Compound & Case & Method & Remark & Initial-state ΔBE(In 1s) vs. the In mean in the defect-free film [eV] & In 1s binding energy shift in the initial-state approximation, relative to the same atom without the defect [eV] \\
\hline
amorphous InGaZnO4 (a-InGaZnO4) & In atom (bonded to 6 O; 3.92 Å from the defect) at an O vacancy holding one H (charge +1; as H on metal; the missing O was bonded to 1 In and 2 Ga; nearest metals Ga at 1.9 Å, Ga at 2.1 Å, In at 2.3 Å, Zn at 2.8 Å and Zn at 3.1 Å) & r2SCAN meta-GGA & not checked against measurements; a learned potential made the glass; includes a lasting rearrangement of the glass; without the cell's charged background, about 0.2 eV higher per unit of positive charge; with the core hole its sign may differ & -0.35 & 0.23 \\